Simulation summary

* cuprite (dicopper oxide), Ti(i) center: r²SCAN titanium Bader net charge at a total defect charge of +3 1.91 e, titanium Bader net charge at a total defect charge of +2 1.96 e
* CuAl (C2/m), Cu_Al-V_Al pair, β = 125°: r²SCAN (remark: this method missed its lab check on diffusion in compounds; its lowest form is Cu vacancy plus 2 × Cu on Al's site; a lower path may exist) migration barrier along the a axis 1.57 eV, activation energy for diffusion along a (formation + migration), stoichiometric crystal at 300 °C 2.92 eV, activation energy for a-axis migration, measured from the lowest-lying metastable configuration on the path 1.40 eV, migration energy along the b axis 1.24 eV, total diffusion barrier along the b axis including defect formation, at stoichiometry and 300 °C 2.59 eV, saddle-point energy relative to the unreconstructed defect, along b 1.07 eV
* bare TiN(100), surface N atom (bonded to H and 5 Ti; level with the adsorbate-free surface's top heavy atom) beside reacted HCOOH (split into CHO2 (on Ti) and H (on N)), coverage 0.86 per nm²: PBEsol ΔSCF on r²SCAN+rVV10 geometries (remark: its lab check passed, but had no case like this; other products may be lower) N 1s core-electron binding energy (CEBE) from E_F on a scale anchored to one measured line 397.80 eV, E_B(N 1s) − E_B(substrate N 1s) 0.37 eV
* gas-phase reaction FeCl3 → FeCl2 + Cl: a collision-limit estimate on ωB97M-V//PBE0-D3(BJ) (remark: not checked against measurements; unsure, as CCSD(T) disagrees) log10 of the upper limit to the high-pressure-limit rate constant (s⁻¹) at 200 °C -7.4, log10 of the upper limit to the high-pressure-limit rate constant (s⁻¹) at 300 °C -3.3, log10 of the upper limit to the high-pressure-limit rate constant (s⁻¹) at 400 °C -0.5
* wurtzite Al0.75Sc0.25N with P on 8.33% of the anion sites, stress-free, one quasi-random Al36Sc12P4N44 cell, single domain: r²SCAN+rVV10 (remark: not checked against measurements) 33 component of the piezoelectric stress tensor e 2.19 C/m², 31 component of the piezoelectric stress tensor e -0.61 C/m², 15 component of the piezoelectric stress tensor e -0.21 C/m², effective piezoelectric stress coefficient e31,f of a clamped film -1.59 C/m²
* scission of surface-bound H2 to 2 surface-bound H atoms on the Al/Ir termination of IrAl(110): r²SCAN+rVV10//rev-vdW-DF2 (remark: not checked against measurements) energy change of the surface reaction, each species adsorbed on its own -1.43 eV
* oxidation of Ge(SiH3)2(OH)-H (a cluster analogue of SiGe) at its Ge-H bond by ethaneperoxoic acid in aqueous media, extra explicit H2O: 3, etchant: 1 mol/L, mechanism: one-step oxidation: ωB97M-V/SMD//B3LYP-D4 (remark: this method missed its lab check; B3LYP-D4 and ωB97M-V disagree, so the saddle may be misplaced; probably too high, as this functional overestimates saddles with a long O-O bond; ωB97M-V's barriers for Ge and SiGe are far above those from measured etch rates) Gibbs free energy barrier at 25 °C (largest rise from the reactants or any preceding minimum) 126.6 kJ mol⁻¹, log10 of the Eyring rate constant per bond (s⁻¹) at 25 °C and 1 M etchant -9.4, dilute-limit log k at 25 °C (k = second-order Eyring rate constant per bond in M⁻¹ s⁻¹) -9.4
* cubic Dy$_2$O$_3$, In substitutional on Dy, substitutional site 8a, coordination number 6 with O ligands, mean bond length at the site 2.28 Å: HSE06 (remark: this charge state isn't settled) d_min(In–O), q = +2 2.08 Å, indium displacement from the lattice site in the +2 charge state 0.36 Å, d_min(In–O), q = 0 2.21 Å, indium displacement from the lattice site in the 0 charge state 0.00 Å, d_min(In–O), q = -2 2.55 Å, indium displacement from the lattice site in the -2 charge state 0.46 Å
* cubic gallium(III) arsenide, Ni(i) center, electrically neutral: PBEsol (partly with r²SCAN force constants) + T-matrix (remark: not checked against measurements; rough, as an atom is too loosely held to be harmonic) resonance frequency for phonon scattering 3.4 THz
* HfO2, polar orthorhombic phase (Pca21), (001) film, ε_biax = +2%, homogeneous ferroelectric switching, oxygen-crossing path, Pbcm intermediate structure: RPA@r²SCAN on r²SCAN+rVV10 geometries (remark: not checked against measurements) energy barrier for polarization reversal 174.3 meV per formula unit
* gaseous BaI2, name: barium diiodide: ωB97X-D3(BJ) Hirshfeld charge on Ba 0.85 e, Hirshfeld charge on each I atom -0.43 e
* Si–N bond cleavage in the silicon nitride cluster model Si(NH2)3-NH2 by HF with H3PO4 in aqueous solution, 3 additional explicit water molecules, 1 M preassociated etchant, associative pathway: ωB97M-V/C-PCM//B3LYP-D4 (remark: this method missed its lab check; the change with temperature is unreliable; ωB97M-V's Si-N barriers are far below those from measured etch rates) common logarithm of the transition-state theory (TST) rate per bond per second with 1 molar pre-associated etchant at 80 °C -2.2, common logarithm of the transition-state theory (TST) rate per bond per second with 1 molar pre-associated etchant at 160 °C 0.7
* reaction Ti(Cp)* → Ti* + (Cp)* on Si-terminated C49-TiSi2(021) (axes a < c < b): harmonic transition-state theory on optB88-vdW//rev-vdW-DF2 (remark: the same calculation in rev-vdW-DF2 missed its lab check on barriers; no saddle, and the path may rise further) decadic logarithm of the forward rate coefficient in s⁻¹ at 200 °C -11.8, decadic logarithm of the forward rate coefficient in s⁻¹ at 300 °C -7.5, decadic logarithm of the forward rate coefficient in s⁻¹ at 400 °C -4.4, log10 of the backward rate constant in site⁻¹ s⁻¹ at 300 °C and unit coverages 9.8
* amorphous In-Ga-Zn oxide (In:Ga:Zn = 3:1:1), O atom (bonded to 2 In and 2 Zn; 3.76 Å from the defect) at interstitial H (charge +1; as a hydroxyl; nearest metals Ga at 2.5 Å, Zn at 2.6 Å, In at 2.7 Å, In at 2.9 Å and In at 3.1 Å): LAK on r²SCAN geometries (remark: such values missed their lab check; a learned potential made the glass) NQCC C_Q for ¹⁷O -4.36 MHz
* a-SiO2 (4.1 OH/nm²), reaction O-H* + Ta(NMe2)5 → O-Ta(NMe2)4* + HNMe2 (Ta(NMe2)5 = pentakis(dimethylamido)tantalum), cell footprint 1.45 nm²: HSE06-D3(BJ)//r²SCAN+rVV10 (remark: not checked against measurements; one patch of a glass that a learned potential made; the slab has a lower form) final-state energy with products adsorbed, relative to reactants at infinite separation -1.89 eV, overall reaction energy, separated reactants to separated products -1.73 eV, desorption energy of the gaseous by-product 0.16 eV
* gaseous cyclo[C(CHCH2)CHCHCHCHCH]: PBE0-D3(BJ) shortest C-H bond length 1.080 Å, longest C-H bond length 1.09 Å, shortest C-C bond length 1.330 Å, r_max(C–C) 1.46 Å
* amorphous-like RuO2 layer on Ru(0001) with 3.8 surface OH per nm² (modelling Ru's native oxide), reaction Ru(tmm)(CO)3 → Ru(tmm)(CO)2* + CO* (and then CO leaves to the gas; Ru(tmm)(CO)3 = tricarbonyl(trimethylenemethane)ruthenium), cell footprint 1.57 nm²: RPBE//r²SCAN+rVV10 (remark: r2SCAN+rVV10 missed its lab check on barriers; its electronic state is in doubt; one patch of a glass that a learned potential made) energy of the transition state with respect to the separated reactants 2.24 eV
* aqueous reaction that forms 2 mol of Si(OH)4 from 1 mol each of H2O and Si(OH)3(OSi(OH)3), 1 M undissociated species in pure water, implicit solvent only: ωB97M-V/C-PCM//B3LYP-D4 (remark: checked against only a few measurements) Gibbs free energy of reaction at 25 °C 1.0 kJ mol⁻¹
* β-Si3N4(0001) with 6.0 × 10¹⁴ cm⁻² OH and 6.0 × 10¹⁴ cm⁻² NH, reaction O-H* + MoCl5 → O-MoCl4* + HCl at a full inhibitor layer of (dimethylamino)trimethylsilane (bound by SiMe3(NMe2) + H* → SiC3H9* + C2H7N; 2.0 per nm²), at a gas pressure of 10 Pa, in a 1.50 nm² simulation cell: transition-state theory on rev-vdW-DF2//r²SCAN+rVV10 (remark: not checked against measurements; from a constrained structure, not a true saddle; the slab has a lower form; with estimated vibrations) Arrhenius activation energy referenced to the adsorbed state at 400 °C 1.89 eV, log10 of the first-order rate constant for reaction of the adsorbed species, in s⁻¹, at 400 °C -2.0, decadic logarithm of the reaction probability per incident molecule at 400 °C -16.9
* InGaZnO4 with an amorphous structure, In atom (bonded to 5 O; to 6 O without the defect; 2.65 Å from the defect) at an O vacancy holding one H (charge +1; as H on metal; the missing O was bonded to 2 In and 2 Zn; nearest metals In at 2.0 Å, Zn at 2.2 Å, Zn at 2.2 Å, In at 2.6 Å and Zn at 3.2 Å): LAK on r²SCAN geometries (remark: such values missed their lab check, which had only other elements; a learned potential made the glass) ¹¹⁵In quadrupolar coupling constant C_Q 174 MHz
* dimerized Si(100)-(2×1) with one terminal Si-H bond per dimer atom, etch step (*Si)2(*SiH)SnF + HF(g) → (*Si)2SnF2 + *SiH2 (HF breaking the Sn-Si dimer bond; Sn in place of the reacting Si atom), computational cell spanning 1.18 nm² in the surface plane: r²SCAN+rVV10 (remark: its k-points omit Γ, so the gap may be too wide) vacuum-referenced highest occupied eigenvalue of the slab prior to the step -5.59 eV, lowest unoccupied level of the slab relative to the vacuum level before reaction -3.97 eV
* a-TiO2 (4.1 OH/nm²), reaction C5H13O3Si* + H2 → C5H14O3Si + H* at a full inhibitor layer of trimethoxy(propyl)silane (bound by Si(nPr)(OMe)3 + H* → SiC5H13O2* + CH4O; 2.0 per nm²), at a gas pressure of 10 Pa, in a 1.46 nm² simulation cell: transition-state theory on rev-vdW-DF2//r²SCAN+rVV10 (remark: r2SCAN+rVV10 missed its lab check on layers' densities and losses; one patch of a glass that a learned potential made; the loss may only thin the layer; with estimated vibrations) log₁₀ of the net reaction rate per surface site (s⁻¹) at 150 °C, side reactions ignored -20.4, log₁₀ of the net reaction rate per surface site (s⁻¹) at 250 °C, side reactions ignored -16.0, log₁₀ of the net reaction rate per surface site (s⁻¹) at 350 °C, side reactions ignored -13.1, log₁₀ of the net reaction rate per surface site (s⁻¹) at 450 °C, side reactions ignored -11.0
* iridium (Fm-3m), stretched along [100] with all other stress components relaxed to a constant 4 GPa hydrostatic pressure, stress and strain in excess of their hydrostatic values: r²SCAN (remark: past the first instability in r2SCAN) lowest vibrational frequency of a small supercell strained 12.5% in tension (rigid translations removed, imaginary shown as negative) -1.78 THz, lowest vibrational frequency of a small supercell strained 15% in tension (rigid translations removed, imaginary shown as negative) -2.75 THz, lowest vibrational frequency of a small supercell strained 17.5% in tension (rigid translations removed, imaginary shown as negative) -3.32 THz
* LaPdO3 (Pnma), relaxed using the r2SCAN functional, c the shortest axis and b the longest: LAK Sharvin conductance per unit area through the (111) plane 0.415 ×10¹⁵ S/m²